First-principles data

Sn4ZnRh2 [R-3m, #166] by PET-OMat-S (machine-learned potential) → formation energy -0.34 eV atom⁻¹